DFT results

Q: What does DFT (r2SCAN) give for Co3N (P6_322) (+1.6% biaxial strain parallel to (10-10)) (remark: doubtful)?
A: The energy difference ΔE with respect to the unstrained lattice is 5.474 meV/atom and the ⟨σ∥⟩ (tension positive) is 5.566 GPa.

Task: estimate the DFT (PBEsol) result for Ga2NiHf6 (P-62m) (ε_[0001] = -0.5%, uniaxial) (remark: doubtful).
Answer: energy difference ΔE with respect to the unstrained lattice 0.250 meV/atom

Task: estimate the MEAM (force field) result for L12 Pd3Ti (Pm-3m) (-1% biaxial strain parallel to (111)).
Answer: energy difference ΔE with respect to the unstrained lattice 2.838 meV/atom and ⟨σ∥⟩ (tension positive) -3.130 GPa

Q: What does SevenNet-0 (machine-learned potential) give for AuFeY2 (P4/mmm) (-1.5% biaxial strain parallel to (001))?
A: The energy difference ΔE with respect to the unstrained lattice is 2.223 meV/atom and the ⟨σ∥⟩ (tension positive) is -1.025 GPa.

Q: What does DFT (r2SCAN) give for Ag6AsPO8 (R3) (biaxially strained by -4.5% in the (10-10) plane, cell otherwise fixed) (remark: doubtful)?
A: The energy difference ΔE with respect to the unstrained lattice is 34.27 meV/atom.

Task: estimate the DFT (PBEsol) result for GaAlTe2 (P4/nmm) (-1.5% biaxial strain parallel to (001)).
Answer: energy difference ΔE with respect to the unstrained lattice 5.136 meV/atom and ⟨σ∥⟩ (tension positive) -2.295 GPa

Task: estimate the MACE-MPA-0 (machine-learned potential) result for Zn4CdMgO6 (P3) (biaxially strained by +3% in the (0001) plane, cell otherwise fixed).
Answer: energy difference ΔE with respect to the unstrained lattice 17.64 meV/atom and ⟨σ∥⟩ (tension positive) 6.819 GPa

Q: What does DFT (PBEsol) give for Cs2PoI6 (Fm-3m) (+4.5% biaxial strain parallel to (110))?
A: The energy difference ΔE with respect to the unstrained lattice is 10.56 meV/atom and the ⟨σ∥⟩ (tension positive) is 0.744 GPa.

Q: What does EAM (force field) give for PdTa (P4/nmm) (+3% biaxial strain parallel to (001))?
A: The energy difference ΔE with respect to the unstrained lattice is 9.736 meV/atom and the ⟨σ∥⟩ (tension positive) is 3.294 GPa.

Task: estimate the MACE-MPA-0 (machine-learned potential) result for In3GaAs3P (P4/mmm) (+2.4% biaxial strain in the (001) plane).
Answer: energy difference ΔE with respect to the unstrained lattice 10.25 meV/atom and ⟨σ∥⟩ (tension positive) 2.932 GPa

Q: What does DFT (PBEsol) give for Sc5CuSe6S2 (R3m) (-1% biaxial strain in the (0001) plane)?
A: The energy difference ΔE with respect to the unstrained lattice is 1.514 meV/atom and the ⟨σ∥⟩ (tension positive) is -1.006 GPa.

Task: estimate the DFT (PBEsol) result for PbCd2STe2 (Imm2) (+0.5% biaxial strain in the (001) plane).
Answer: energy difference ΔE with respect to the unstrained lattice 0.141 meV/atom and ⟨σ∥⟩ (tension positive) 0.140 GPa

Task: estimate the DFT (r2SCAN) result for α-PbO2 (Pbcn) (+1.6% uniaxial strain along [001]).
Answer: energy difference ΔE with respect to the unstrained lattice 1.251 meV/atom and σ_uniaxial (tensile > 0) 1.992 GPa

Q: What does PET-OMat-S (machine-learned potential) give for InSc3N4 (Pm-3m) (+1% biaxial strain parallel to (001))?
A: The energy difference ΔE with respect to the unstrained lattice is 2.594 meV/atom and the ⟨σ∥⟩ (tension positive) is 3.431 GPa.

Q: What does MACE-MPA-0 (machine-learned potential) give for Cu3MoTi4 (P4/mmm) (ε_[100] = -1.6%, uniaxial)?
A: The energy difference ΔE with respect to the unstrained lattice is 1.048 meV/atom and the σ_uniaxial (tensile > 0) is -1.361 GPa.

Q: What does DFT (r2SCAN) give for La3TaS7 (Cmcm) (+3% biaxial strain in the (001) plane)?
A: The energy difference ΔE with respect to the unstrained lattice is 17.31 meV/atom and the ⟨σ∥⟩ (tension positive) is 3.700 GPa.

Task: estimate the PET-MAD-S 1.6 (machine-learned potential) result for InNi2 (Pnma) (ε_[001] = +1.5%, uniaxial).
Answer: energy difference ΔE with respect to the unstrained lattice 1.405 meV/atom and σ_uniaxial (tensile > 0) 2.172 GPa

Task: estimate the MACE-MPA-0 (machine-learned potential) result for ε-W2C (+2% biaxial strain parallel to (11-20)).
Answer: energy difference ΔE with respect to the unstrained lattice 15.79 meV/atom and ⟨σ∥⟩ (tension positive) 9.607 GPa

Task: estimate the CHGNet 0.3.0 (machine-learned potential) result for PdHfSb (P-62m) (+1% biaxial strain parallel to (0001)).
Answer: energy difference ΔE with respect to the unstrained lattice 0.574 meV/atom and ⟨σ∥⟩ (tension positive) 0.350 GPa

Q: What does SevenNet-0 (machine-learned potential) give for ZrSnSe2S2 (P-4) (+1.6% biaxial strain in the (110) plane)?
A: The energy difference ΔE with respect to the unstrained lattice is 0.899 meV/atom and the ⟨σ∥⟩ (tension positive) is 0.277 GPa.

Task: estimate the rigid-ion Morse (force field) result for Sc2O3 (C2/m) (+2.4% shear, axes [001] and [010]).
Answer: energy difference ΔE with respect to the unstrained lattice 1.392 meV/atom and shearing stress (τ) 1.520 GPa

Q: What does Tersoff (force field) give for SiO2 (P212121) (+0.5% biaxial strain in the (001) plane)?
A: The energy difference ΔE with respect to the unstrained lattice is 0.172 meV/atom and the ⟨σ∥⟩ (tension positive) is 0.367 GPa.

Q: What does PET-OMat-S (machine-learned potential) give for Al6VTa (Cmmm) (+2% biaxial strain parallel to (010))?
A: The energy difference ΔE with respect to the unstrained lattice is 11.15 meV/atom and the ⟨σ∥⟩ (tension positive) is 5.588 GPa.

Task: estimate the vdW-DF-cx result for Au2Lu (P6/mmm) (uniaxial ε_[0001] = +3.6%, ε⊥ = 0) (remark: doubtful).
Answer: energy difference ΔE with respect to the unstrained lattice 11.60 meV/atom

Q: What does DFT (r2SCAN) give for In5PAs4 (Imm2) (+0.75% biaxial strain parallel to (100))?
A: The energy difference ΔE with respect to the unstrained lattice is 1.126 meV/atom and the ⟨σ∥⟩ (tension positive) is 0.880 GPa.

Task: estimate the hybrid DFT (HSE06) result for Cu4Y3Ge4 (Immm) (ε_[001] = +3%, uniaxial).
Answer: energy difference ΔE with respect to the unstrained lattice 8.845 meV/atom and σ_uniaxial (tensile > 0) 5.226 GPa

Q: What does EAM (force field) give for gamma′-Ni3Al (Pm-3m) (-0.8% uniaxial strain along [111])?
A: The energy difference ΔE with respect to the unstrained lattice is 0.708 meV/atom and the σ_uniaxial (tensile > 0) is -2.576 GPa.

Q: What does PET-OMat-S (machine-learned potential) give for Al2Mo2Ti (P4/mbm) (-1.2% biaxial strain parallel to (110))?
A: The energy difference ΔE with respect to the unstrained lattice is 4.873 meV/atom and the ⟨σ∥⟩ (tension positive) is -4.193 GPa.

Task: estimate the DFT (PBEsol) result for B4P3As (I-42m) (uniaxial ε_[001] = -3%, ε⊥ = 0).
Answer: energy difference ΔE with respect to the unstrained lattice 11.45 meV/atom and σ_uniaxial (tensile > 0) -10.13 GPa

Task: estimate the EAM (force field) result for AlNiPdTi (P-6m2) (+1% biaxial strain parallel to (10-10)).
Answer: energy difference ΔE with respect to the unstrained lattice 1.001 meV/atom and ⟨σ∥⟩ (tension positive) 0.992 GPa

Task: estimate the PET-OMAD-S+D3(BJ) (machine-learned potential) result for Mo2WSe6 (P-6m2) (-3% biaxial strain parallel to (0001)).
Answer: energy difference ΔE with respect to the unstrained lattice 26.75 meV/atom and ⟨σ∥⟩ (tension positive) -7.733 GPa

Q: What does SevenNet-0 (machine-learned potential) give for TiSi3O8 (P2/m) (biaxially strained by +1.5% in the (001) plane, cell otherwise fixed)?
A: The energy difference ΔE with respect to the unstrained lattice is 7.906 meV/atom and the ⟨σ∥⟩ (tension positive) is 9.450 GPa.